DFT results

Calculations on Sn8Ni2AuPd (I4/mmm) with TM yield a density of states within about 0.4 eV of the Fermi level of 0.419 states/eV per atom and an energy of mixing from PdNiSn4 and AuNiSn4 in the P4/mmm structure of 0.981 meV/atom. Calculations on ZnAgCl3 (Cmc21) with rVV10 yield a volume of 24 Å³/atom. With LDA+U, we obtain for Cu2SiO4 (I-42d) ((001) plane strained biaxially by +1.6%) a calculated band gap of 0.0 eV. Calculations on D022 VPt3 (I4/mmm) (+1.5% uniaxial strain along [110], other dimensions held) with SOGGA11 yield a density of states within about 0.2 eV of the Fermi level of 1.010 states/eV per atom, a mean Fermi velocity of 2.812 10⁵ m/s, a largest spin moment on one atom of 0.000 μB, an energy relative to the unstrained cell of 4.301 meV/atom and a uniaxial stress, positive in tension of 6.422 GPa. When unstrained VPt3 (phase not stated) is measured, the ordered moment is 1 μB (for V, 1.7 K, atomically ordered). Calculations on ZnGaInO4 (R3m) ((0001) plane strained biaxially by +1%) with vdW-DF-C09 yield an energy relative to the unstrained cell of 1.852 meV/atom and a mean in-plane stress, positive in tension of 2.499 GPa. With PBEsol, we obtain for HgZnSe2 (P-4m2) (at 4.5 GPa) a lowest optical phonon at the zone centre (negative if imaginary) of 23.41 cm⁻¹. With r²SCANh, we obtain for VTlCs2Se4 (I-42m) (uniaxially strained by -1.5% along [110]) a volume of 36 Å³/atom. With r²SCAN+D3(BJ)-ATM, we obtain for TiTe2S (P21/m) a volume of 24 Å³/atom. Calculations on MnCaBr5Cl (P1) with r²SCAN+rVV10 yield a density of 3.775 g/cm³, a mean distance to the nearest neighbour of 2.446 Å, a lattice constant a of 6.340 Å, a lattice constant b of 6.704 Å, a lattice constant c of 6.763 Å and a mean distance from Cl to its nearest neighbour of 2.293 Å. With r2SCAN, we obtain for MnAuPt6 (Fm-3m) (remark: not the ground state) a lowest optical phonon at the zone centre (negative if imaginary) of 81.21 cm⁻¹. Calculations on Al2Ta (Cmcm) with r2SCAN yield an electron-phonon coupling constant λ of 0.267 and an electrons' mean free path at 300 K of 13.48 nm. With r2SCAN, we obtain for AlGaTi (P-6m2) a resistivity times mean free path, ρλ (in the basal plane) of 16.65 10⁻¹⁶ Ω m² and a resistivity times mean free path, ρλ (along c) of 7.412 10⁻¹⁶ Ω m².